DFT results

DFT (PBE) run on FeSi in Fm3̄m (remark: not the ground state) finished: density = 5.320 g/cm³, mean distance to the nearest neighbour = 2.357 Å, lattice constant a = 4.714 Å, shortest distance from Fe to another atom = 2.357 Å; vs measured: FeSi (cubic, P213): density 6.1 g/cm³ (298 K)
DFT-LDA run on AlIn₂Sb₃ in I4̄m2 finished: density = 5.475 g/cm³, mean distance to the nearest neighbour = 2.714 Å, lattice constant a = 4.464 Å, lattice constant c = 18.93 Å, mean distance from the Al site to its 4 nearest neighbours = 2.662 Å